Computed values

crystal & symmetry & theory & result \\
\hline
CoFeF6 & P42nm & r2SCAN+U & atomic volume 12.3 Å³ per atom \\
YSc$_{3}$Al$_{8}$ & P$\bar{4}$m2, tetragonal & PBE & D$_{calc}$ 3.24 g/cm3; E$_{compound}$ − E$_{competing}$ phases 6 meV atom⁻¹; cohesive energy E$_{c}$ 4.16 eV atom⁻¹; D(E$_{F}$) 0.63 per eV per atom \\